DFT results

- hydroxylated w-ZnO(0001) with a bridging OH coverage of 5.6 nm⁻², In atom (in CH3In; bonded to C, and to 3 O of the surface) of the adsorbed product of the step O-H* + O-InMe2* → (O)2InMe* + CH4 (earlier: InMe3 binds at O-H and loses Me as CH4), adsorbate coverage of 0.92 per nm²: r²SCAN+rVV10 (remark: the slab has an unscreened polarization field; the product may have lower forms) In–C bond length 2.15 Å, shortest In–O bond length to the surface 2.07 Å, maximum bond length r_max(In–O_surf) 2.18 Å, z − z(top heavy atom of the adsorbate-free surface) 1.3 Å
- bare Pt(111), In atom (in CH3In; bonded to C, and to 3 Pt of the surface) of reacted InMe3 (split into CH3In (on Pt) and 2 × CH3 (on Pt)), coverage 0.94 per nm²: r²SCAN+rVV10 (remark: other products may be lower) In–C bond length 2.14 Å, shortest In–Pt bond length to the surface 2.63 Å, maximum bond length r_max(In–Pt_surf) 2.68 Å, z − z(top heavy atom of the adsorbate-free surface) 2.1 Å